Computed values

SrPbTi2O6 in P4/mmm, tetragonal ((001) biaxial strain, ε = -1%) was studied in r2SCAN meta-GGA, where its lattice parameter a equals 3.881 Å, its c equals 7.905 Å, its theoretical density equals 6.787 g/cm³, its mean nearest-neighbor separation equals 2.108 Å, its d_min(Sr–first shell) equals 2.740 Å and its longest Sr–X distance (X = first-shell neighbor) equals 2.744 Å.

Within DFT (PBEsol), ScTiBiAlO6 in R3, rhombohedral ((0001) biaxial strain, ε = -1.6%) is found to have a lattice parameter a of 5.305 Å, a c of 14.04 Å, a theoretical density of 6.181 g/cm³, a mean nearest-neighbor separation of 1.986 Å, a d_min(Bi–first shell) of 2.301 Å and a longest Bi–X distance (X = first-shell neighbor) of 2.301 Å.

Fe5ZnO8 in F-43m was studied in DFT (PBEsol), where its lattice parameter a equals 8.332 Å, its theoretical density equals 5.428 g/cm³ and its mean nearest-neighbor separation equals 1.934 Å.

Sr6Ru2ZnO12 in C2/m, monoclinic ((001) biaxial strain, ε = +2.25%) was studied in DFT (PBE), where its lattice parameter a equals 17.05 Å, its unit-cell edge length b equals 5.677 Å, its c equals 6.899 Å, its theoretical density equals 5.375 g/cm³, its mean nearest-neighbor separation equals 2.110 Å and its d_min(Zn–first shell) equals 2.044 Å.

InGaAl2P4 in P3m1, trigonal ((0001) biaxial strain, ε = +3%) was studied in DFT (PBEsol), where its lattice parameter a equals 4.039 Å, its c equals 12.75 Å, its theoretical density equals 3.340 g/cm³, its mean nearest-neighbor separation equals 2.401 Å, its d_min(Al–first shell) equals 2.368 Å and its longest Al–X distance (X = first-shell neighbor) equals 2.439 Å.

Within DFT (PBE), VMoCo2Si2 in P-4m2, tetragonal (external pressure of 1.5 GPa) is found to have a lattice parameter a of 3.866 Å, a c of 5.474 Å, a theoretical density of 6.514 g/cm³, a mean nearest-neighbor separation of 2.364 Å, a d_min(V–first shell) of 2.357 Å and a longest V–X distance (X = first-shell neighbor) of 2.357 Å.

NiFe in P4mm, tetragonal was studied in DFT (PBE), where its lattice parameter a equals 2.505 Å, its c equals 14.42 Å, its theoretical density equals 8.411 g/cm³, its mean nearest-neighbor separation equals 2.505 Å and its shortest Ni nearest-neighbor distance equals 2.505 Å. In experiments on NiFe (tetrataenite, P4/mmm), the density is 8.275 g/cm³ (calculated from cell).

Within DFT (PBEsol), Si2GeC in P-4m2, tetragonal (uniaxially strained by +0.8% along [110]) is found to have a lattice parameter a of 3.432 Å, a c of 5.112 Å, a theoretical density of 3.883 g/cm³, a mean nearest-neighbor separation of 2.066 Å, a d_min(Ge–first shell) of 2.325 Å and a longest Ge–X distance (X = first-shell neighbor) of 2.325 Å.